Calculated properties

We ran LDA on TiPt₂S₆ [No. 162] (remark: doubtful: it includes the strain energy of another functional's geometry) and found that its heat of formation is -0.74 eV per atom.
When ZrNb₂CrC₄ [No. 160] is calculated with MACE-MPA-0 (machine-learned potential), the heat of formation is -0.44 eV per atom.
We ran PBEsol on ZrNb4N5 [C2/m] and found that its heat of formation is -1.37 eV per atom.
When Ni₃CuO [No. 221] is calculated with WC, the heat of formation is -0.16 eV per atom.